- In2Pd3Sc (P-3m1): r2SCAN meta-GGA optical reflectivity R at 450 nm 40 %, optical reflectivity R at 550 nm 45 %, optical reflectivity R at 633 nm 47 %, optical reflectivity R at 650 nm 50 %